DFT results

formula & space group & case & method & cleavage energy per unit area [meV/Å^2] & half the trace of the surface stress tensor (tensile positive) [N/m] \\
\hline
graphite (C) & P6_3/mmc & (0001) face, C-terminated, with C beneath & r2SCAN+rVV10 & 26.0 & 0.0 \\
GeAs2Te4 & R-3m & (0001) face, Te-terminated, with As beneath & r2SCAN+rVV10 & 21.0 & 0.4 \\
InGeTe & R-3m & (0001) face, Te-terminated, with In beneath & r2SCAN+rVV10 & 16.0 & 0.0 \\
BaSr3Ir & P2_1 & (0 0 1) face, BaSr-terminated, with Ir beneath & r2SCAN+rVV10 & 43.0 & 0.2 \\